Simulation summary

Q: What does r²SCAN give for Ti3AlMg2S8 (space group R-3m)?
A: The average partial charge on magnesium by Bader partitioning is 1.68 e, the average partial charge on aluminum by Bader partitioning is 2.35 e, the average partial charge on titanium by Bader partitioning is 1.75 e and the average partial charge on sulfur by Bader partitioning is -1.37 e.

Task: estimate the r²SCAN+rVV10 result for La4AsS2 (space group Cmcm).
Answer: average partial charge on lanthanum by Bader partitioning 1.28 e, average partial charge on arsenic by Bader partitioning -1.87 e and average partial charge on sulfur by Bader partitioning -1.63 e

Task: estimate the r²SCAN result for SnZn5Ti6 (space group Cmmm).
Answer: average partial charge on titanium by Bader partitioning 0.99 e, average partial charge on zinc by Bader partitioning -0.95 e and average partial charge on tin by Bader partitioning -1.17 e

Task: estimate the r²SCAN result for LaCu4Ge2 (space group Cmmm).
Answer: average partial charge on lanthanum by Bader partitioning 1.52 e, average partial charge on copper by Bader partitioning -0.11 e and average partial charge on germanium by Bader partitioning -0.55 e

Task: estimate the r²SCAN result for cubic Laves phase Pt2Yb.
Answer: average partial charge on ytterbium by Bader partitioning 1.46 e and average partial charge on platinum by Bader partitioning -0.73 e

Q: What does r²SCAN give for Ni12IrGe3 (space group P4/mmm)?
A: The average partial charge on nickel by Bader partitioning is 0.00 e, the average partial charge on iridium by Bader partitioning is -0.51 e and the average partial charge on germanium by Bader partitioning is 0.18 e.

Q: What does r²SCAN give for Zr2Sc7 (space group Cmcm)?
A: The average partial charge on scandium by Bader partitioning is 0.78 e and the average partial charge on zirconium by Bader partitioning is -2.55 e.

Task: estimate the r²SCAN result for Mo3S3I (space group R-3).
Answer: average partial charge on molybdenum by Bader partitioning 0.98 e, average partial charge on sulfur by Bader partitioning -0.89 e and average partial charge on iodine by Bader partitioning -0.29 e

Task: estimate the r²SCAN+rVV10 result for BiAg3Se3 (space group R3c).
Answer: average partial charge on silver by Bader partitioning 0.31 e, average partial charge on bismuth by Bader partitioning 1.03 e and average partial charge on selenium by Bader partitioning -0.65 e

Task: estimate the r²SCAN result for PtAs2 (space group Pa-3).
Answer: average partial charge on platinum by Bader partitioning -0.34 e and average partial charge on arsenic by Bader partitioning 0.17 e

Q: What does r²SCAN+rVV10 give for Na2KP (space group Pmmn)?
A: The average partial charge on potassium by Bader partitioning is 0.71 e, the average partial charge on sodium by Bader partitioning is 0.75 e and the average partial charge on phosphorus by Bader partitioning is -2.21 e.

Task: estimate the r²SCAN+rVV10 result for C3H3KN10O2 (space group P-1).
Answer: average partial charge on potassium by Bader partitioning 0.89 e, average partial charge on carbon by Bader partitioning 1.24 e, average partial charge on oxygen by Bader partitioning -0.96 e, average partial charge on nitrogen by Bader partitioning -0.45 e and average partial charge on hydrogen by Bader partitioning 0.59 e

Task: estimate the r²SCAN+rVV10 result for CuSiO3 (space group Pmma).
Answer: average partial charge on copper by Bader partitioning 1.26 e, average partial charge on silicon by Bader partitioning 3.32 e and average partial charge on oxygen by Bader partitioning -1.53 e

Q: What does r²SCAN+rVV10 give for HfAgCsCl6 (space group P-31c)?
A: The average partial charge on cesium by Bader partitioning is 0.90 e, the average partial charge on silver by Bader partitioning is 0.64 e, the average partial charge on hafnium by Bader partitioning is 2.52 e and the average partial charge on chlorine by Bader partitioning is -0.68 e.

Q: What does r²SCAN give for ScZr2Ir3 (space group P-3m1)?
A: The average partial charge on scandium by Bader partitioning is 1.63 e, the average partial charge on zirconium by Bader partitioning is 1.75 e and the average partial charge on iridium by Bader partitioning is -1.71 e.

Task: estimate the r²SCAN result for Zr2CdNaF11 (space group C2/m).
Answer: average partial charge on sodium by Bader partitioning 0.92 e, average partial charge on cadmium by Bader partitioning 1.57 e, average partial charge on zirconium by Bader partitioning 2.90 e and average partial charge on fluorine by Bader partitioning -0.75 e

Task: estimate the r²SCAN+U result for NaPuO2 (space group C2/c).
Answer: average partial charge on sodium by Bader partitioning 0.86 e, average partial charge on plutonium by Bader partitioning 1.99 e and average partial charge on oxygen by Bader partitioning -1.42 e

Task: estimate the r²SCAN result for Ga2AuPdCa (space group I-4m2).
Answer: average partial charge on calcium by Bader partitioning 1.47 e, average partial charge on palladium by Bader partitioning -0.73 e, average partial charge on gold by Bader partitioning -1.00 e and average partial charge on gallium by Bader partitioning 0.13 e

Task: estimate the r²SCAN result for Ag2FeLa8 (space group C2/m).
Answer: average partial charge on lanthanum by Bader partitioning 0.65 e, average partial charge on iron by Bader partitioning -1.69 e and average partial charge on silver by Bader partitioning -1.76 e

Q: What does r²SCAN+rVV10 give for MoO3 (space group Pc)?
A: The average partial charge on molybdenum by Bader partitioning is 2.88 e and the average partial charge on oxygen by Bader partitioning is -0.96 e.

Q: What does r²SCAN give for AlMgBaSi2 (space group I-4m2)?
A: The average partial charge on barium by Bader partitioning is 1.16 e, the average partial charge on magnesium by Bader partitioning is 1.55 e, the average partial charge on aluminum by Bader partitioning is 1.16 e and the average partial charge on silicon by Bader partitioning is -1.93 e.

Q: What does r²SCAN give for Ag6MoF12 (space group R-3)?
A: The average partial charge on silver by Bader partitioning is 0.88 e, the average partial charge on molybdenum by Bader partitioning is 2.88 e and the average partial charge on fluorine by Bader partitioning is -0.68 e.

Task: estimate the r²SCAN result for In5NiSr (space group P4/mmm).
Answer: average partial charge on strontium by Bader partitioning 1.22 e, average partial charge on nickel by Bader partitioning -0.52 e and average partial charge on indium by Bader partitioning -0.14 e

Task: estimate the r²SCAN result for kyanite-type Al2GeO5.
Answer: average partial charge on aluminum by Bader partitioning 2.60 e, average partial charge on germanium by Bader partitioning 2.51 e and average partial charge on oxygen by Bader partitioning -1.54 e